Simulation summary

Q: What does r2SCAN+rVV10 give for a C atom (bonded to 3 H and C; 2.8 Å above the adsorbate-free surface's top heavy atom; one of 2 alike) of intact adsorbed tBuCOOH on bare TiN(100) (coverage 0.86 per nm²) (remark: at best metastable, as a reacted form is lower)?
A: The min. C-H bond distance is 1.09 Å, the C-H bond length (max) is 1.10 Å and the carbon–carbon bond length is 1.53 Å.

Q: What does r2SCAN+rVV10 give for a C atom (in C6H18HfN3; bonded to 3 H and N; one of 6 alike) of the adsorbed product of the step Hf(NMe2)4 → Hf(NMe2)3* + NMe2* on clean (110) surface of tungsten (coverage 0.88 per nm²) (remark: the product may have lower forms)?
A: The min. C-H bond distance is 1.10 Å, the C-H bond length (max) is 1.11 Å, the bonded C–N distance is 1.47 Å and the height h above the top non-H atom of the adsorbate-free slab is 2.9 Å.

Q: What does r2SCAN+rVV10 give for a C atom (in C4H10Al; bonded to 3 H and C; C-C 1.54 Å) of reacted AlEt3 (split into C4H10Al (on O) and C2H5 (on Ga)) on bare a-InGaZnO4 surface (coverage 0.86 per nm²) (remark: one small patch, and a learned potential made the glass; other products may be lower)?
A: The min. C-H bond distance is 1.09 Å, the C-H bond length (max) is 1.10 Å and the height h above the top non-H atom of the adsorbate-free slab is 0.8 Å.

Q: What does r2SCAN+rVV10 give for a surface C atom (bonded to 3 H, and to B of the adsorbate; 2.7 Å above the adsorbate-free surface's top heavy atom) beside reacted BF3 (split into CH3BF2 (with CH3 from the slab, with no bond to the surface) and F (on Si)) on Si(111) surface with each topmost Si atom capped by one CH3 (coverage 0.87 per nm²) (remark: other products may be lower)?
A: The min. C-H bond distance is 1.09 Å, the C-H bond length (max) is 1.10 Å and the substrate–adsorbate bond distance d(C–B) is 1.55 Å.

Task: estimate the r2SCAN+rVV10 result for a C atom (bonded to 3 H and C; one of 3 alike) of intact adsorbed tBuNH2 on clean (110)-oriented RuAl surface (coverage 1.00 per nm²).
Answer: min. C-H bond distance 1.09 Å, C-H bond length (max) 1.11 Å, carbon–carbon bond length 1.52 Å and height h above the top non-H atom of the adsorbate-free slab 3.1 Å

Q: What does r2SCAN+rVV10 give for a C atom (in C6H18N3Ti; bonded to 3 H and N; one of 6 alike) of the adsorbed product of the step O-H* + Ti(NMe2)4 → O-Ti(NMe2)3* + HNMe2 on OH-terminated amorphous Ta2O5 (4.7 OH nm⁻²) (coverage 0.79 per nm²) (remark: one small patch, and a learned potential made the glass; the surface is metastable, as it has a lower form; the product may have lower forms)?
A: The min. C-H bond distance is 1.09 Å, the C-H bond length (max) is 1.10 Å, the bonded C–N distance is 1.45 Å and the height h above the top non-H atom of the adsorbate-free slab is 1.7 Å.

Task: estimate the r2SCAN+rVV10 result for a C atom (in C6H18HfN3; bonded to 3 H and N; one of 6 alike) of the adsorbed product of the step Hf(NMe2)4 → Hf(NMe2)3* + NMe2* on clean monoclinic HfO2(-111) surface (coverage 0.76 per nm²) (remark: the product may have lower forms).
Answer: min. C-H bond distance 1.09 Å, C-H bond length (max) 1.10 Å, bonded C–N distance 1.45 Å and height h above the top non-H atom of the adsorbate-free slab 4.1 Å

Q: What does r2SCAN+rVV10 give for a C atom (in CH3; bonded to 3 H, and to 3 Co of the surface; one of 2 alike) of reacted Pt(MeCp)Me3 (split into C7H10Pt (on Co) and 2 × CH3 (on Co)) on clean (0001) surface of cobalt (coverage 1.19 per nm²) (remark: other products may be lower)?
A: The min. C-H bond distance is 1.10 Å, the C-H bond length (max) is 1.11 Å, the minimum C–Co bond distance to the substrate is 2.09 Å, the d_max(C–Co) to the surface is 2.30 Å and the height h above the top non-H atom of the adsorbate-free slab is 1.7 Å.

Q: What does r2SCAN+rVV10 give for a C atom (in C8H24N4Ta; bonded to 3 H and N; one of 8 alike) of the adsorbed product of the step O-H* + Ta(NMe2)5 → O-Ta(NMe2)4* + HNMe2 on low-cristobalite SiO2 (101) facet terminated by single silanols at 4.9/nm² (coverage 0.61 per nm²) (remark: the product may have lower forms)?
A: The min. C-H bond distance is 1.09 Å, the C-H bond length (max) is 1.10 Å, the bonded C–N distance is 1.46 Å and the height h above the top non-H atom of the adsorbate-free slab is 3.7 Å.

Q: What does r2SCAN+rVV10 give for a C atom (in C6H18N3Sn; bonded to 3 H and N; one of 6 alike) of reacted Sn(NMe2)4 (split into C6H18N3Sn (on Ir) and C2H6N (on Ir)) on clean (111) surface of iridium (coverage 0.98 per nm²) (remark: other products may be lower)?
A: The min. C-H bond distance is 1.09 Å, the C-H bond length (max) is 1.10 Å, the bonded C–N distance is 1.47 Å and the height h above the top non-H atom of the adsorbate-free slab is 2.9 Å.

Task: estimate the r2SCAN+rVV10 result for a C atom (in C9H24HfN3; bonded to 3 H and N; C-N 1.45 Å) of the adsorbed product of the step O-H* + Hf(NEtMe)4 → O-Hf(NEtMe)3* + HNEtMe on surface-hydroxylated bixbyite-structured In2O3(111) bearing 3.4 bridge-bonded OH per nm² (coverage 0.56 per nm²) (remark: the product may have lower forms).
Answer: min. C-H bond distance 1.09 Å, C-H bond length (max) 1.10 Å and height h above the top non-H atom of the adsorbate-free slab 4.7 Å

Task: estimate the r2SCAN+rVV10 result for a C atom (in C4H10Al; bonded to 3 H and C; one of 2 alike) of reacted AlEt3 (split into C4H10Al (on Ge) and C2H5 (on Si)) on clean Si0.5Ge0.5(100)-p(2×2) with buckled dimers (coverage 0.82 per nm²) (remark: one random arrangement of the alloy; other products may be lower).
Answer: min. C-H bond distance 1.09 Å, C-H bond length (max) 1.10 Å, carbon–carbon bond length 1.53 Å and height h above the top non-H atom of the adsorbate-free slab 1.7 Å

Q: What does r2SCAN+rVV10 give for a C atom (in C3H9Si; bonded to 3 H and Si, and to Si of the surface) of the adsorbed product of the step SiMe3(NMe2) → SiMe3* + NMe2* on bare β-Si3N4(0001) (coverage 0.67 per nm²) (remark: the surface is metastable, as it has a lower form; the product may have lower forms)?
A: The min. C-H bond distance is 1.09 Å, the C-H bond length (max) is 1.13 Å, the bonded C–Si distance is 1.92 Å, the length of the C-Si bond to the substrate is 2.18 Å and the height h above the top non-H atom of the adsorbate-free slab is 1.4 Å.

Task: estimate the r2SCAN+rVV10 result for a C atom (in C9H9O3Ru; bonded to 2 H, C and Ru, and to Ru of the surface) of the adsorbed product of the step Ru(dmbd)(CO)3 → C9H9O3Ru* + H* (Ru(dmbd)(CO)3 dissociates at a C-H bond of one of the diene's methyls; dmbd = 2,3-dimethylbutadiene) on clean (0001) surface of ruthenium (coverage 0.99 per nm²) (remark: the product may have lower forms).
Answer: min. C-H bond distance 1.08 Å, C-H bond length (max) 1.11 Å, carbon–carbon bond length 1.46 Å, bonded C–Ru distance 2.23 Å, length of the C-Ru bond to the substrate 2.37 Å and height h above the top non-H atom of the adsorbate-free slab 2.4 Å

Q: What does r2SCAN+rVV10 give for a C atom (bonded to 2 H, N and C) of gaseous 1-dimethylamino-2-methyl-2-propanol (Hdmamp) (isolated molecule)?
A: The min. C-H bond distance is 1.09 Å, the C-H bond length (max) is 1.10 Å, the bonded C–N distance is 1.47 Å and the carbon–carbon bond length is 1.54 Å.

Q: What does r2SCAN+rVV10 give for a C atom (bonded to 3 H and In; one of 3 alike) of intact adsorbed InMe3 on clean (100)-oriented MgO surface (coverage 0.71 per nm²)?
A: The min. C-H bond distance is 1.09 Å, the C-H bond length (max) is 1.10 Å, the bonded C–In distance is 2.19 Å and the height h above the top non-H atom of the adsorbate-free slab is 2.9 Å.

Task: estimate the r2SCAN+rVV10 result for a C atom (in C9H9O3Ru; bonded to 3 H and C) of the adsorbed product of the step Ru(dmbd)(CO)3 → C9H9O3Ru* + H* (Ru(dmbd)(CO)3 dissociates at a C-H bond of one of the diene's methyls; dmbd = 2,3-dimethylbutadiene) on clean (111) surface of platinum (coverage 0.94 per nm²) (remark: the program warned about the relaxation's electronic state; the product may have lower forms).
Answer: min. C-H bond distance 1.09 Å, C-H bond length (max) 1.10 Å, carbon–carbon bond length 1.49 Å and height h above the top non-H atom of the adsorbate-free slab 3.1 Å

Task: estimate the r2SCAN+rVV10 result for a C atom (bonded to 3 H and Pt, and to Ti of the surface) of intact adsorbed Pt(MeCp)Me3 on clean C54-TiSi2(001) (coverage 0.64 per nm²) (remark: the thin slab distorts; the surface is metastable, as it has a lower form; partly dissociated, with a bond stretched by over 18%; at best metastable, as a reacted form is lower).
Answer: min. C-H bond distance 1.09 Å, C-H bond length (max) 1.12 Å, bonded C–Pt distance 2.10 Å, length of the C-Ti bond to the substrate 2.23 Å and height h above the top non-H atom of the adsorbate-free slab 2.2 Å

Q: What does r2SCAN+rVV10 give for a C atom (bonded to 3 H and Al; one of 2 alike) of intact adsorbed AlMe3 on clean (10-10)-oriented AlN surface (coverage 1.08 per nm²) (remark: at best metastable, as a reacted form is lower)?
A: The min. C-H bond distance is 1.09 Å, the C-H bond length (max) is 1.10 Å, the bonded C–Al distance is 1.96 Å and the height h above the top non-H atom of the adsorbate-free slab is 2.9 Å.

Task: estimate the r2SCAN+rVV10 result for a C atom (bonded to 3 H and C) of intact adsorbed acetic acid on clean (10-10)-oriented GaN surface (coverage 1.01 per nm²) (remark: at best metastable, as a reacted form is lower).
Answer: min. C-H bond distance 1.09 Å, C-H bond length (max) 1.10 Å, carbon–carbon bond length 1.52 Å and height h above the top non-H atom of the adsorbate-free slab 2.3 Å

Task: estimate the r2SCAN+rVV10 result for a C atom (bonded to 2 H, O and C) of intact adsorbed EtOH on hydroxylated (-111) surface of monoclinic ZrO2 with 4.5 bridging OH groups per nm² (coverage 0.75 per nm²) (remark: a bond of the surface opens).
Answer: min. C-H bond distance 1.09 Å, C-H bond length (max) 1.10 Å, bonded C–O distance 1.44 Å, carbon–carbon bond length 1.51 Å and height h above the top non-H atom of the adsorbate-free slab 1.3 Å

Q: What does r2SCAN+rVV10 give for a C atom (bonded to 2 H and 2 C) of gaseous (3-dimethylaminopropyl)dimethylindium (InMe2(dmp)) (isolated molecule)?
A: The min. C-H bond distance is 1.09 Å, the C-H bond length (max) is 1.10 Å and the carbon–carbon bond length is 1.53 Å.

Q: What does r2SCAN+rVV10 give for a C atom (bonded to 3 H and C; one of 3 alike) of gaseous tris(ethylcyclopentadienyl)yttrium (Y(EtCp)3) (isolated molecule)?
A: The min. C-H bond distance is 1.09 Å, the C-H bond length (max) is 1.10 Å and the carbon–carbon bond length is 1.53 Å.

Task: estimate the r2SCAN+rVV10 result for a C atom (in C2H5Zn; bonded to 2 H, C and Zn) of reacted ZnEt2 (split into C2H5Zn (on O) and C2H5 (on Al)) on OH-terminated amorphous Al2O3 (7.2 OH nm⁻²) (coverage 0.45 per nm²) (remark: one small patch, and a learned potential made the glass; the surface is metastable, as it has a lower form; other products may be lower).
Answer: min. C-H bond distance 1.09 Å, C-H bond length (max) 1.10 Å, carbon–carbon bond length 1.53 Å, bonded C–Zn distance 1.96 Å and height h above the top non-H atom of the adsorbate-free slab 0.8 Å

Q: What does r2SCAN+rVV10 give for a C atom (in CH3; bonded to 3 H, and to 3 Mo of the surface) of the adsorbed product of the step AlMe3 → AlMe2* + Me* on clean (110) surface of molybdenum (coverage 0.89 per nm²) (remark: the product may have lower forms)?
A: The min. C-H bond distance is 1.11 Å, the C-H bond length (max) is 1.12 Å, the minimum C–Mo bond distance to the substrate is 2.29 Å, the d_max(C–Mo) to the surface is 2.43 Å and the height h above the top non-H atom of the adsorbate-free slab is 1.7 Å.

Task: estimate the r2SCAN+rVV10 result for a C atom (bonded to 2 H, N and C) of intact adsorbed HNEtMe on clean (110)-oriented NiAl surface (coverage 1.08 per nm²).
Answer: min. C-H bond distance 1.09 Å, C-H bond length (max) 1.10 Å, bonded C–N distance 1.48 Å, carbon–carbon bond length 1.52 Å and height h above the top non-H atom of the adsorbate-free slab 3.0 Å

Task: estimate the r2SCAN+rVV10 result for a C atom (bonded to 3 H and N; one of 2 alike) of gaseous N,N-dimethylpropylamine (NMe2Pr) (isolated molecule).
Answer: min. C-H bond distance 1.09 Å, C-H bond length (max) 1.11 Å and bonded C–N distance 1.45 Å